compound	space group	system	theory	remark	result	lab value
Ag2CuLu3O6	C2/m	-	SevenNet-0 (machine-learned potential)	-	arithmetic mean of the Voigt and Reuss shear moduli 29.28 GPa; Young's modulus E in the Hill approximation 80.97 GPa; highest Gamma-point phonon wavenumber of the calculated cell 637.8 cm^-1; ΔH_mix relative to LuCuO2 (R-3m) and LuAgO2 (R-3m) 14.48 meV/atom; Poisson's ratio (Hill) 0.382; longitudinal sound velocity vl (polycrystalline) 4.369 km s⁻¹	-
MgScTiCSn	Pmmm	+0.75% uniaxial strain along [010]	PBEsol	without LO-TO splitting	highest optical phonon frequency at Γ 590 cm^-1	-
Cd2ZnSTe2	Cm	-	r²SCAN0+SOC	-	theoretical band gap 2.33 eV	-
Nb2Ti2CN3	P2/m	on the lattice of Nb2Mo2CN3	HSE06	-	density of states N(E) averaged over approximately EF ± 0.2 eV 0.377 states/eV per atom	-
Tl2Mg6N	Fm-3m	-	HSEsol+SOC	-	theoretical band gap 0.00 eV	-
KCs2At3	P-3m1	-	r2SCAN	-	static dielectric constant 5.3	-
TiMgO3	C2/m	-	SCAN	-	theoretical band gap 4.00 eV	TiMgO3 (geikielite, R-3): band gap = 3.7 eV
Zr3ZnN4	I4/mmm	-	PBEsol	-	density of states N(E) averaged over approximately EF ± 0.2 eV 0.233 states/eV per atom; arithmetic mean of the Voigt and Reuss shear moduli 150.6 GPa; Young's modulus E in the Hill approximation 375.6 GPa; C11 513.1 GPa; C12 132.0 GPa; C13 125.5 GPa	-
BiSb3O8	C2	-	PBEsol	-	static dielectric constant 22.8	-
BSeCl	Amm2	+1% uniaxial strain along [010]	HSE06+D3	-	distance from Se to its farthest first-shell neighbor 1.961 angstrom; average transverse strain -0.044 %	-
Al4Pd5Ag	P4/mmm	-	PET-OMat-S (machine-learned potential)	-	volume per atom 15.0 Å^3/atom	-
AuSc2Mg	P4/mmm	-	HSE03+SOC	-	density of states N(E) averaged over approximately EF ± 0.2 eV 0.564 states/eV per atom; mean magnitude of the group velocity on the Fermi surface 5.012 10⁵ m/s	-
In2Sb2S3Se3	R3m	-2% biaxial strain in the (0001) plane	rVV10	-	volume per atom 25.3 Å^3/atom	-
Zr2MoN	Immm	-	HSE06	doubtful: it includes the strain energy of another functional's geometry	heat of formation -0.68 eV/atom	-
AlRuTi4N2	P-6m2	-	r2SCAN	-	heat of formation -1.24 eV/atom	-
NiGe2	Fm-3m	-	PBEsol+DMFT	-	highest long-lived on-site d-electron moment in the paramagnetic (PM) phase 0.042 μB; largest instantaneous d-shell moment m_inst 0.985 μB; mass enhancement factor 1.103	-
CaRaBaSO6	F-43m	-	r²SCAN+D3(BJ)	without LO-TO splitting	highest optical phonon frequency at Γ 715 cm^-1	-
Ga6AlP3Bi4	R3m	-	PET-OMAD-S (machine-learned potential)	-	heat of formation -0.03 eV/atom	-
Lu2Mn3NiSn4	C222	on the lattice of Lu2Mn3NiGe4	PBEsol+DMFT	-	theoretical band gap 0.00 eV	-
InNaTe2	P-3m1	-	RPA@r²SCAN	-	heat of formation -0.70 eV/atom	-
BeMg3C8	Immm	-	rVV10	-	highest Gamma-point phonon wavenumber of the calculated cell 2083 cm^-1	-
AlB3N3As	R3m	-	r2SCAN	-	unit cell dimension a 2.900 angstrom; c 29.35 angstrom; crystallographic density Dx 4.109 g cm⁻³; mean nearest-neighbour (NN) spacing 1.608 angstrom	-
PbCdSnTe3	Imm2	-	PBEsol	-	heat of formation -0.30 eV/atom	-
Pb4MgSe2Te3	R3m	-	HSE06	-	theoretical lowest direct bandgap 1.504 eV	-